an O vacancy near the interface of amorphous Al2O3 on amorphous InGa3Zn2O8, 1.9 Å into the amorphous Al2O3 from interface 2, at a site bonded to 2 Al by HISS (remark: one site in one model; a metastable level in HSE06; not converged with the cell's size; the same calculation in HSE06 missed its lab check) → Et − Ev (+1/0), a-InGa3Zn2O8 3.76 eV
near-interfacial H_i defect in an a-HfO2/a-InGa3Zn2O8 stack, distance to interface 2 = 6.0 Å, in a-HfO2, CN(O) = 1 at q = +1, CN(Hf) = 2 at q = -1 by HISS (remark: one site in one model; one charge is only metastable; not converged with the cell's size; the same calculation in HSE06 missed its lab check) → Et − Ev (+1/0), a-InGa3Zn2O8 6.32 eV, Et − Ev (+1/-1), a-InGa3Zn2O8 4.26 eV